Simulation summary

[optB88-vdW//r2SCAN+rVV10] amorphous WO3, OH coverage 4.1 nm⁻² (native WOx model), inhibitor layer of ethanol (bound by EtOH + OH* → C2H5O* + H2O), 1.46 nm² cell (remark: r2SCAN+rVV10 missed its lab check on layers' densities and losses; one patch of a glass that a learned potential made; this layer may not form): coverage-dependent reaction energy per added molecule (0 to 0.7 molecules per nm²) = -0.46 eV, coverage-dependent reaction energy per added molecule (0.7 to 1.4 molecules per nm²) = -0.48 eV, coverage-dependent reaction energy per added molecule (1.4 to 2 molecules per nm²) = -0.28 eV, coverage-dependent reaction energy per added molecule (2 to 2.7 molecules per nm²) = -0.25 eV
[r2SCAN+rVV10] polar orthorhombic HfO2 with Zr substituting for 75% of the cations, stress-free, one quasi-random Zr24Hf8O64 cell, uniform polarization reversal through the tetragonal structure: average anion displacement relative to the cations = 0.575 Å, average effective charge carried by an anion during switching = -1.96 e
[ωB97M-V//ωB97X-D3(BJ)] gaseous V(NEtMe)2⁻, anion of: bis(ethylmethylamido)vanadium: ground-state spin multiplicity (2S + 1) = 5
[PBEsol on r2SCAN+rVV10 geometries] a free-standing (101) film of 8 cation layers cut from polar orthorhombic (Pca21) HfO2, polar axis c, with 1 H2O taken up on each face per 36 Å² cell (remark: not checked against measurements; includes the effect of the field from its faces' net charge; it may have no barrier to the lower form; only metastable): surface excess energy per unit area relative to the parent crystal and gaseous H2O at 0 K, averaged over both sides = 0.949 J/m², E − E_ref (ref.: bulk monoclinic P21/c with isolated H2O at 0 K) = 329.5 meV per cation
[binary-encounter-Bethe (BEB) theory on Hartree-Fock orbitals with an ωB97M-V threshold] gaseous nPrNH2, name: propylamine (remark: not checked against measurements): total cross section for ionization by electron impact at 10 eV = 0.0801 Å², total cross section for ionization by electron impact at 12 eV = 0.340 Å², total cross section for ionization by electron impact at 15 eV = 1.09 Å², total cross section for ionization by electron impact at 20 eV = 3.32 Å², total cross section for ionization by electron impact at 30 eV = 6.85 Å², total cross section for ionization by electron impact at 50 eV = 9.94 Å²
[r2SCAN+rVV10//rev-vdW-DF2] MoCp(CO)2(NO) adsorbed on Mo(110) precovered with 11.4 H per nm², 1.75 nm² cell (remark: the same calculation in rev-vdW-DF2 missed its lab check on clean surfaces; an adsorbed state may be short-lived): adsorption energy (negative values indicate binding) = -6.00 eV
[detailed balance with unit sticking on optB88-vdW//rev-vdW-DF2] SiH3F adsorbed on Si-terminated CoSi2(111) (remark: the same calculation in rev-vdW-DF2 missed its lab check on binding energies): lg(k_des/s⁻¹) at T = 200 °C = 12.0, lg(k_des/s⁻¹) at T = 300 °C = 12.3, lg(k_des/s⁻¹) at T = 400 °C = 12.6
[rev-vdW-DF2] hydroxylated α-Al2O3(0001) with a bridging OH density of 15.3 nm⁻², band of the bend of OH bonded to two Al (mixed with the bend of OH bonded to two Al and Hf; the lower in wavenumber of 2 such; one mode per cell) at the reacting site after the step O-H* + HfCl4 → O-HfCl3* + HCl, 1.4 nm² cell (remark: such values missed their lab check in r2SCAN+rVV10; the product may have lower forms): ω_harm = 828 1/cm
[r2SCAN-D4//ωB97X-D3(BJ)] O2CH⁻ formation from gaseous TaCl4(O2CH) by electron-induced ion-pair dissociation, leaving TaCl4⁺ (remark: not checked against measurements): minimum energy thermochemically required for the reaction at 0 K = 7.90 eV
[ωB97M-V//ωB97X-D3(BJ)] the gas-phase dissociation P(SH)⁻ → P⁻ + SH (remark: not checked against measurements): energy of dissociation at 0 K = 3.35 eV
[r2SCAN+rVV10 on r2SCAN geometries] Cu in Fm-3m, cleavage through a sheet of Zn on Cu sites in the (111) plane, 4.52 Zn per nm² or 1 per 4 primitive cells of the plane, neutral cell, cut between atomic planes 2.06 Å apart (remark: not checked against measurements): Griffith work of fracture after relaxation (both fracture surfaces together) = 3.51 J/m²
[r2SCAN+rVV10//rev-vdW-DF2] atomic Cl adsorbed on Si-terminated hexagonal MoSi2(10-11) (remark: the same calculation in rev-vdW-DF2 missed its lab check): adsorption energy (negative values indicate binding) = -3.73 eV, formation energy ΔE_f with respect to gaseous HCl and H2 = -1.46 eV
[PBEsol] perovskite SrTiO3 with 4 Sr replaced by Ca in a supercell of 8 formula units, one quasi-random cell, (001) film at -2% biaxial strain, space group P42mc (remark: not checked against measurements; for one orientation of the dopants): in-plane stress (σ_xx + σ_yy)/2 (tensile positive) = -3.2 GPa
[r2SCAN+rVV10] am-InGaZnO4 with a surface OH concentration of 6.9 per nm², surface Ga atom (bonded to 4 O, and to O of the adsorbate; 1.1 Å below the adsorbate-free surface's top heavy atom) beside the adsorbed product of the step O-WF5* + H2O → O-WF4(OH)* + HF (earlier: WF6 binds at O-H and loses F as HF), coverage 0.86 per nm² (remark: one small patch, and a learned potential made the glass; the surface is metastable, as it has a lower form; the product may have lower forms): minimum bond distance r_min(Ga–O) = 1.84 Å, largest bond length d(Ga–O) = 2.00 Å, interatomic distance of the Ga-O bond (substrate to adsorbate) = 1.93 Å
[LDA] O-doped wurtzite Al0.67Sc0.33N with O on 6.25% of anion sites and charge-compensating vacancies on 2.08% of cation sites, stress-free, one quasi-random Al31Sc16N45O3 cell, single domain (remark: not checked against measurements): piezoelectric coefficient e33 = 2.67 C/m², piezoelectric coefficient e31 = -0.73 C/m², piezoelectric coefficient e15 = -0.26 C/m², effective piezoelectric stress coefficient e31,f of a clamped film = -2.64 C/m²
[HSE06 on r2SCAN geometries] amorphous In-Ga-Zn oxide (In:Ga:Zn = 3:1:1), O atom (neighbours Ga at 1.92 Å (which has 4 O), Ga at 1.97 Å (5 O), In at 2.20 Å (6 O), In at 2.26 Å (5 O); 2.93 Å from the defect) at interstitial H (charge -1; as H on metal; nearest metals In at 1.9 Å, In at 1.9 Å, Ga at 2.7 Å, Zn at 3.0 Å and Zn at 3.0 Å) (remark: such values missed their lab check; a learned potential made the glass; usually not the lowest form at this charge; includes a lasting rearrangement of the glass): NQCC C_Q for ¹⁷O = -1.97 MHz, asymmetry parameter η of the electric field gradient tensor = 0.57
[r2SCAN+rVV10] methylated a-SiO2 (SiOCH model) with 2.8 Si-CH3 and 1.4 OH per nm², hexanethiol adsorbed, 1.45 nm² cell (remark: one patch of a glass that a learned potential made; the slab may have a lower form): dipole moment change per cell upon adsorption (positive end outward = positive) = -0.12 e Å, zero-point vibrational energy correction to E_ads = 0.03 eV, entropy of adsorption in the harmonic approximation at 250 °C and 1 bar = -184 J/(mol K)
[r2SCAN on HSE06 geometries] diamond cubic Si in Fd-3m, Al_{Si}–O_{i} center, charge 0, spin 1/2, about Cs symmetry, nucleus: Si with 4 Si at 2.31 to 2.36 Å, 2.31 Å from the atom with the most spin (remark: this charge is never the stable one; probably depends on the cell's size; sensitive to the k-mesh; rough, as it's sensitive to the k-mesh; the isotropic part lacks core polarization): isotropic HFCC of ²⁹Si = -5.11 MHz, silicon-29 dipolar hyperfine coupling constant (A∥ − A_iso)/2 = -4.01 MHz
[r2SCAN + Landauer transport] interstitial N at the Σ7 (321)[-111] symmetric tilt grain boundary in CsCl-type RuAl, 3.0 solute atoms per nm² (remark: this method missed its lab check on pure metals' clean boundaries; may not be converged): RA_doped − RA_clean = 0.16 fΩ m², resistance–area product (RA) = 1.28 fΩ m², mean electron reflectance = 63.6 %, Landauer–Büttiker conductance per unit area = 0.4979 ×10¹⁵ S/m²
[r2SCAN with HSE06 band edges + a polaron self-interaction correction] orthorhombic ordered Hf0.5Zr0.5O2 in Cmmm, La_{Zr} center, in the growth that favours it most, with chemical potentials relative to the elements of -8.08 eV for La and -9.04 eV for Zr (remark: the host itself is unstable; the chemical potentials are unsure; not checked against measurements): ΔE_f(q = 0) with the Fermi energy at the VBM = 3.14 eV
[LDA] multilayer WSe2 with 4 layers in AbA–BcB–CbC–BaB registry, sites lettered from the bottom, anions in capitals (remark: not checked against measurements; the LDA lacks long-range dispersion): E_b per interface = 12.78 meV/Å²
[r2SCAN + T-matrix and Boltzmann transport] wurtzite AlN, O_{i} center, neutral, averaged over directions (remark: this method missed its lab check): lattice thermal conductivity κ_L (300 K, 1e17 defects/cm³) = 344 W m⁻¹ K⁻¹, lattice thermal conductivity at 300 K for a defect concentration of 1 × 10¹⁸ cm⁻³ = 340 W m⁻¹ K⁻¹, lattice thermal conductivity κ_l (300 K, 1e19 defects/cm³) = 306 W m⁻¹ K⁻¹, lattice thermal conductivity at 300 K for a defect concentration of 1 × 10²⁰ cm⁻³ = 192 W m⁻¹ K⁻¹, lattice thermal conductivity at 300 K for a defect concentration of 1 × 10²¹ cm⁻³ = 75.7 W m⁻¹ K⁻¹
[PBE0-D3(BJ)//ωB97X-D3(BJ)] gas-phase dissociation ZrCl3(NEtMe) → ZrCl3 + NEtMe (remark: not checked against measurements): 0 K bond dissociation energy = 3.78 eV
[ωB97M(2)//PBE0-D3(BJ)] the gas-phase reaction TeMe2 + NH3 → TeMe(NH2) + CH4 (remark: not checked against measurements): heat of reaction at 298 K (ΔH, negative if exothermic) = 10.8 kJ/mol